Simulation summary

At the HSE06+D3 level, C6H6BFO2 (space group P21/c) (biaxial ε∥ = +1%, (010) plane) shows a mean electron effective mass of 2.78 electron masses.

At the AM05 level, Cs2CdTiO4 (space group I-4) shows a mean electron effective mass of 0.59 electron masses.